First-principles data

Crystal & Space group & System & Functional & Remark & Result \\
\hline
MgBe2S3 & Cc & Cl on S's site, site 4a at 0.35 0.4 0.09 & HSE06 & further charges may be stable & ε(0/+1) − Ev 3.74 eV; Ec − ε(0/+1) 0.38 eV; ε(-1/0) − Ev 4.05 eV; Ec − ε(-1/0) 0.06 eV \\
chalcopyrite BeSnAs2 & - & Al incorporated on the Be sublattice & HSE06 & - & ε(0/+1) − Ev 1.31 eV; Ec − ε(0/+1) 0.03 eV \\
RbDyS2 & R-3m, rhombohedral & Rb interstitial & DD-RSH-CAM & 4f levels left out & ε(0/+1) − Ev 3.89 eV; Ec − ε(0/+1) 0.06 eV \\
Ag2CdSiSe3S & Cm, monoclinic & S monovacancy & r2SCAN+rVV10 with HSE06 band edges & - & emission linewidth at 300 K for hole capture by the -1 charge state 0.27 eV \\
Ca12Zn5In(011) surface & Immm, orthorhombic & outermost layer Ca, subsurface Zn and, on the other side, outermost layer Zn, subsurface 2 Ca & r2SCAN & - & mean surface energy γ 0.65 J/m²; mean surface stress (fxx + fyy)/2 (tension positive) 0.2 N/m \\
Eu3Al2As4 & C2/c & (110) surface, ending in AlAs over Eu & r2SCAN+rVV10 & - & mean in-plane tensile surface stress 0.8 N/m \\
MgB2C2(112) surface & Cmce, orthorhombic & outermost layer half a layer of B4C2, subsurface C, from the bulk band edges & HSE06 & - & electron affinity 2.87 eV \\
BaSrFe4O8(10-10) surface & P-31m, trigonal & outermost layer Fe2O3, subsurface Fe2O3, from the bulk band edges & r2SCAN+U & - & electron affinity 3.72 eV \\
wurtzite ZnO & P63mc & Al on Zn's site next to Na on Zn's site & HSE06 & a level of Na_Zn may be missing & binding energy Eb for (Al_Zn-Na_Zn)^0 formed from Al_Zn^+1 + Na_Zn^-1 (energy released on pairing) 0.60 eV \\
quadruple perovskite YMn3Al4O12 & - & neutral Mn monovacancy, manganese chemical potential at its upper limit & r2SCAN+U & - & defect formation energy 8.72 eV \\
CuBS0.5Se1.5 & I-42d & random alloy & r2SCAN & - & formation energy per atom -0.24 eV atom⁻¹ \\
InGaZnO4 & P2/m, monoclinic & Zn–vacancy defect pair (Zn_Ga–V_In), atomically ordered alloy & HSE06 & Zn_Ga–v_In can rearrange into a lower defect & metastable ε(-3/-2) − Ev 1.45 eV; metastable Ec − ε(-3/-2) 1.53 eV \\
Mg3ZnO4 & Cm & N on O's site, site 2a at 0.3 0 0.3, in the growth that favours it most & r2SCAN with HSE06 band edges & - & E_form (EF at midgap) 2.92 eV \\
CaAgP & P-62m & (10-10) surface, ending in CaAgP over Ag & r2SCAN & - & work function 3.00 eV \\
Ca2SnO4 & Pbam & interstitial O, in the growth that favours it most & r2SCAN with HSE06 band edges & - & E_form (EF at midgap) 1.89 eV \\
La3BO3N2(100) surface & Pnma, orthorhombic & outermost layer O, subsurface O and O, from the bulk band edges & r2SCAN & - & ionization potential (IP) 4.48 eV \\
pyrochlore Sc2Si2O7 & - & O interstitial & r2SCAN with HSE06 band edges & further charges may be stable & zero-phonon line for hole capture in charge state -1 3.00 eV; relaxation energy for hole capture in charge state -1 2.35 eV \\
LaAuAl & Pnma & neutral Au vacancy, Au-rich & r2SCAN & ends as Al on Au's site beside a vacancy of Al & ΔEf without atomic relaxation 2.93 eV \\
alpha-Ti2Se(010) surface & - & outermost layer Ti, subsurface TiSe & r2SCAN & - & outward relaxation of surface Ti atoms relative to the slab center -0.22 Å \\
ZnTi(BO3)2 & P21/c, monoclinic & B monovacancy, growth conditions most conducive to defect formation & r2SCAN with HSE06 band edges & - & E_f(q = -3, EF = E_VBM) 9.74 eV \\
Cu2MgGeTe4 & I-42m, tetragonal & Mg-on-Ge antisite defect, growth conditions most conducive to defect formation & r2SCAN+rVV10 with HSE06 band edges & further charges may be stable & E_f(q = 0, EF = E_VBM) 1.70 eV; E_f(q = -1, EF = E_VBM) 1.75 eV; E_f(q = -2, EF = E_VBM) 2.09 eV \\
Zn2SnSe4 & I-4, tetragonal & Sn monovacancy & r2SCAN+rVV10 with HSE06 band edges & further charges may be stable & no. of unpaired electrons for defect charge +2 0.00; no. of unpaired electrons for defect charge +1 1; no. of unpaired electrons for defect charge 0 0.00; no. of unpaired electrons for defect charge -1 1 \\
Nb2MoO8 & P1, triclinic & N incorporated on the O sublattice, 1a position with (x, y, z) = (0.24, 0.58, 0.63) & r2SCAN with HSE06 band edges & further charges may be stable & ε(-1/+3) − Ev 1.50 eV; Ec − ε(-1/+3) 1.79 eV \\
BaAlNbO5 & C2/c, monoclinic & La incorporated on the Ba sublattice & r2SCAN with HSE06 band edges & further charges may be stable; Its formation energy is below zero at every Fermi level, so either the crystal takes up this defect in bulk, or a competing phase that would limit it isn't listed & no. of unpaired electrons for defect charge +1 0.00; no. of unpaired electrons for defect charge 0 1 \\
CuAl0.875Ga0.125Se2 & I-42d & random alloy & r2SCAN & - & average aluminum–selenium nearest-neighbour (NN) separation 2.40 Å; average gallium–selenium nearest-neighbour (NN) separation 2.43 Å \\
AgInSeS & I212121 & (110) surface, ending in S over AgIn, from the bulk band edges & HSE06 & - & electron affinity 4.97 eV \\
Mg4ZrN4 & P-1 & Zr vacancy & HSE06 & further charges may be stable & ε(-3/0) − Ev 2.10 eV; Ec − ε(-3/0) 0.31 eV; ε(-4/-3) − Ev 2.28 eV; Ec − ε(-4/-3) 0.13 eV \\
Tb4Fe3B6(001) surface & C2/m, monoclinic & outermost layer Fe, subsurface 2 Tb and, on the other side, outermost layer 2 Tb, subsurface Fe & r2SCAN & - & mean surface energy γ 1.10 J/m²; mean surface stress (fxx + fyy)/2 (tension positive) 0.7 N/m \\
K4GeSe4 & P-43n, cubic & N incorporated on the Se sublattice, Wyckoff 8e, x = 0.4, y = 0.4, z = 0.4 & r2SCAN+rVV10 with HSE06 band edges & - & zero-phonon line for hole capture in charge state -1 1.89 eV; relaxation energy for hole capture in charge state -1 0.77 eV; ⟨ħω⟩ (h⁺ capture, initial q = -1) 32 meV; lower bound on the Huang–Rhys factor S for hole capture in charge state -1 23.6; classical hole capture barrier from the configuration coordinate diagram (initial charge -1) 0.41 eV; peak photon energy emitted if hole capture by the -1 charge state is radiative 1.13 eV \\
ordered Mg0.5Zn0.5Te & I-42d, tetragonal & Li incorporated on the Zn sublattice, growth conditions most conducive to defect formation & r2SCAN+rVV10 with HSE06 band edges & further charges may be stable & E_form (EF at midgap) -0.05 eV \\
Ir3Si2 & P-3m1, trigonal & neutral Ir monovacancy, Wyckoff position 1a at (0, 0, 0), Ir-rich limit & r2SCAN & - & ΔEf without atomic relaxation 2.30 eV; ΔM_tot 0.0 μB \\
LuNi4Au(110) surface & F-43m, cubic & outermost layer LuNi2Au, subsurface 2 Ni & r2SCAN & - & work function 3.94 eV \\